[r2SCAN+rVV10] a shorted capacitor of polar (Pca21) HfO2 (111) between Ru(0001) electrodes, 10 cation planes thick, hcp Ru strained to fit the film, abrupt single-domain model, polarization counted from cubic fluorite, planes counted from the interface that the polarization points away from (remark: not checked against measurements): average Bader charge of the cations in cation plane 1 = 2.57 e, average Bader charge of the cations in cation plane 2 = 2.66 e, average Bader charge of the cations in cation plane 3 = 2.66 e, average Bader charge of the cations in cation plane 4 = 2.66 e, average Bader charge of the cations in cation plane 5 = 2.66 e, average Bader charge of the cations in cation plane 6 = 2.66 e
[r2SCAN+rVV10] wurtzite AlN(0001) film sandwiched between Ti-terminated TiN(111) electrodes under short-circuit conditions, 8 cation planes thick, rock-salt TiN strained to fit the film, abrupt single-domain model, with 1/3 N added for each outermost cation at its top interface, polarized toward the top interface, planes counted from the interface that the polarization points away from (remark: not checked against measurements): average Bader charge of the cations in cation plane 1 = 2.39 e, average Bader charge of the cations in cation plane 2 = 2.40 e, average Bader charge of the cations in cation plane 3 = 2.40 e, average Bader charge of the cations in cation plane 4 = 2.40 e, average Bader charge of the cations in cation plane 5 = 2.40 e, average Bader charge of the cations in cation plane 6 = 2.40 e